Calculations on MgGa2S2Se2 (space group C2, #5) (+0.75% biaxial strain in the (001) plane) with DFT-PBEsol yield a volume of 24 Å³ per atom.